NiAg₂Cu₄ (space group I4mm), -1.5% isotropic strain within the (001) plane
functional: DFT (PBEsol)
remark: doubtful
average in-plane normal stress (+ tensile, − compressive): -0.403 GPa